First-principles data

Compound & Space group & Case & Method & Remark & Stretching force constant between Cu and Si (the nearest Si) [eV/Å²] & Stretching force constant between Cu and Si (the 2nd to 3rd nearest Si) [eV/Å²] & Stretching force constant between Cu and Si (the 4th nearest Si) [eV/Å²] \\
\hline
zinc-blende GeSi & F-43m & Cu on Ge's site, ordered model, charge -1 & DFT (r2SCAN) & rough, as its electronic state depends on the k-points; sensitive to a small gap between the defect's levels & 6.5 & 5.9 & 5.1 \\